Within PET-OMat-S (machine-learned potential), Al$_{2}$InYN$_{4}$ (C2/m) (remark: without LO-TO splitting) is found to have a highest zone-center phonon frequency of 626 cm-1.
AuAlSe2 (I-42d) was studied in AM05 (remark: without LO-TO splitting), where its highest zone-center phonon frequency equals 349 cm-1.
Within DFT (PBEsol), IrSr$_{2}$ (I4/mcm) (remark: without LO-TO splitting) is found to have a highest zone-center phonon frequency of 142 cm-1.
Within DFT (PBEsol), Ga$_{2}$U (P6/mmm) (remark: doubtful: the cell's symmetry or starting geometry may have kept it from a lower structure; without LO-TO splitting) is found to have a highest zone-center phonon frequency of 179 cm-1.
Cr$_{3}$Ta$_{2}$ (I4/mmm) was studied in SevenNet-0 (machine-learned potential) (remark: without LO-TO splitting), where its highest zone-center phonon frequency equals 238 cm-1.
Zn$_{3}$HgMg$_{3}$O$_{7}$ (R3m) was studied in SevenNet-0 (machine-learned potential) (remark: without LO-TO splitting), where its highest zone-center phonon frequency equals 588 cm-1.
Bi$_{2}$UO$_{6}$ (P$\bar{3}$m1) ((0001) plane strained biaxially by +3%) was studied in r2SCAN+D4 (remark: without LO-TO splitting), where its highest zone-center phonon frequency equals 653 cm-1.
C4Br4S3 (P-1) (on the lattice of C4Cl4S3) was studied in r2SCAN+D3(BJ) (remark: without LO-TO splitting), where its highest zone-center phonon frequency equals 1415 cm-1.
Cs2BaF4 (I4/mmm) was studied in SevenNet-l3i5 (machine-learned potential) (remark: without LO-TO splitting), where its highest zone-center phonon frequency equals 293 cm-1.
ZnRh$_{4}$Sc$_{3}$ (R$\bar{3}$m) was studied in PET-OMat-S (machine-learned potential) (remark: without LO-TO splitting), where its highest zone-center phonon frequency equals 266 cm-1.
SnHfSe$_{2}$Te$_{2}$ (Cm) was studied in rVV10 (remark: without LO-TO splitting), where its highest zone-center phonon frequency equals 191 cm-1.
Within EAM (force field), Ti$_{2}$W$_{3}$Ta$_{2}$ (R$\bar{3}$m) (remark: without LO-TO splitting) is found to have a highest zone-center phonon frequency of 255 cm-1.
Within EAM (force field), Fe3Cu2 (R-3m) (remark: not the ground state; without LO-TO splitting) is found to have a highest zone-center phonon frequency of 254 cm-1.
Within DFT (PBEsol), Na2ZnBr2I2 (P1) (remark: without LO-TO splitting) is found to have a highest zone-center phonon frequency of 204 cm-1.
Within MACE-MPA-0 (machine-learned potential), Ti$_{2}$PdCu (Pm) (remark: without LO-TO splitting) is found to have a highest zone-center phonon frequency of 232 cm-1.
Within r2SCAN meta-GGA, V5MnFe4 (P4/mmm) (remark: doubtful; without LO-TO splitting) is found to have a highest zone-center phonon frequency of 296 cm-1.
Within PET-OMat-S+D3(BJ) (machine-learned potential), ScIn3Se4Te2 (Cm) (remark: without LO-TO splitting) is found to have a highest zone-center phonon frequency of 237 cm-1.
Ca3CdO4 (R-3m) was studied in SevenNet-0 (machine-learned potential) (remark: without LO-TO splitting), where its highest zone-center phonon frequency equals 477 cm-1.
CdZnAgPd (F$\bar{4}$3m) was studied in PET-OMat-S (machine-learned potential) (remark: without LO-TO splitting), where its highest zone-center phonon frequency equals 153 cm-1.
Within DFT (PBEsol), MgPt$_{3}$ (I4/mmm) (remark: without LO-TO splitting) is found to have a highest zone-center phonon frequency of 287 cm-1.
CuPtCo$_{2}$ (Pmmm) was studied in EAM (force field) (remark: without LO-TO splitting), where its highest zone-center phonon frequency equals 281 cm-1.
Within PET-OMat-S+D3(BJ) (machine-learned potential), SnHgCu$_{2}$SSe$_{3}$ (Cm) (remark: without LO-TO splitting) is found to have a highest zone-center phonon frequency of 306 cm-1.
GaTi$_{3}$C (Pm$\bar{3}$m) was studied in HSE06 hybrid DFT (remark: without LO-TO splitting), where its highest zone-center phonon frequency equals 727 cm-1.
PtTi$_{2}$Se$_{6}$ (C2/m) was studied in rVV10 (remark: without LO-TO splitting), where its highest zone-center phonon frequency equals 270 cm-1.